Computed values

Compound  Symmetry  Method  Result
La1 O8 Sr3 V2  Amm2, no. 38  r2SCAN+U  effective electron mass in the a direction 1.1 m₀; electron effective mass m_e* along the b direction 1.5 m₀
Br8 Cs3 Rb3 V1  R-3m, no. 166  r2SCAN+U+rVV10  m_e* in the ab plane 0.48 m₀; electron effective mass m_e* along the c direction 0.49 m₀
C18H30Ni2O24Zn  C2  r2SCAN+U+rVV10  m_e* (2° from [001]) 24 m₀
Al2 Ge1 Mg1 O6  C2/c, no. 15  r2SCAN meta-GGA  electron effective mass at 2° from the normal to the ab plane 0.41 m₀; electron effective mass m_e* along the b direction 0.47 m₀; m_e* at 2° from a 0.50 m₀
RbAlUS4  P-1  r2SCAN+rVV10  electron effective mass m_e* (13° off the b-axis) 2.1 m₀; m_e* at 21° from a 2.8 m₀
At2 Ce2 Sn1  R-3m, no. 166  r2SCAN+rVV10  m_e* in the ab plane 0.37 m₀
Ag1 Cl3 H1 Rb1  C2/m, no. 12  r2SCAN+rVV10  m_e* (10° from [001]) 0.49 m₀; electron effective mass m_e* along the b direction 0.88 m₀; effective mass of electrons at an angle of 10° to the normal of the (100) plane 0.96 m₀
As2 Ga1 K1 O7  P-1, no. 2  r2SCAN meta-GGA  m_e* at 16° from the (010) plane normal 0.44 m₀; electron m* at 11° relative to [10−1] 0.45 m₀; electron m* at 13° relative to [1−11] 0.49 m₀